DFT results

Cu3Pd7 (C2/m)
functional: DFT-r2SCAN
resistivity times mean free path along worst axis: 12.4 ×10⁻¹⁶ Ω m²

Ga2Ca5Si (I4/mcm)
functional: DFT-r2SCAN
resistivity times mean free path along worst axis: 44.2 ×10⁻¹⁶ Ω m²
spin polarisation of current: -3 %

AlNb (P4/mmm)
functional: DFT-r2SCAN
resistivity times mean free path along worst axis: 11.5 ×10⁻¹⁶ Ω m²

Cu3MnSr2Ge4 (P-4m2)
functional: DFT-r2SCAN
resistivity times mean free path along worst axis: 248 ×10⁻¹⁶ Ω m²

Pt6La5Ca (Immm)
functional: DFT-r2SCAN
resistivity times mean free path along worst axis: 19.1 ×10⁻¹⁶ Ω m²

Ni2LaGe (Pmma)
functional: DFT-r2SCAN
resistivity times mean free path along worst axis: 18.2 ×10⁻¹⁶ Ω m²

BiRhTe (P21/c)
functional: DFT-r2SCAN
resistivity times mean free path along worst axis: 62.8 ×10⁻¹⁶ Ω m²

AlCu4Ca2Ge3 (P-4m2)
functional: DFT-r2SCAN
resistivity times mean free path along worst axis: 15.0 ×10⁻¹⁶ Ω m²

La2Ir4AlGe3 (P-4m2)
functional: DFT-r2SCAN
resistivity times mean free path along worst axis: 25.9 ×10⁻¹⁶ Ω m²

Ga3IrTi6 (P21/m)
functional: DFT-r2SCAN
resistivity times mean free path along worst axis: 43.3 ×10⁻¹⁶ Ω m²
spin polarisation of current: -2 %

Ti5YSr4O15 (C2/m)
functional: r²SCAN+U
resistivity times mean free path along worst axis: 48.6 ×10⁻¹⁶ Ω m²
spin polarisation of current: 86 %

Fe5Ge2 (C2/m)
functional: DFT-r2SCAN
resistivity times mean free path along worst axis: 13.8 ×10⁻¹⁶ Ω m²
spin polarisation of current: 58 %